Simulation summary

| crystal | functional | remark | log10 of the desorption rate constant in s⁻¹ (200 °C) | log10 of the desorption rate constant in s⁻¹ (300 °C) | log10 of the desorption rate constant in s⁻¹ (400 °C) |
|---|---|---|---|---|---|
| MoCl3 adsorbed on Mo/N-terminated β-Mo2N(001) | detailed balance with unit sticking on r²SCAN+rVV10//rev-vdW-DF2 | the same calculation in rev-vdW-DF2 missed its lab check on binding energies; some starts fell apart, so it may be short-lived | -37.4 | -27.7 | -20.9 |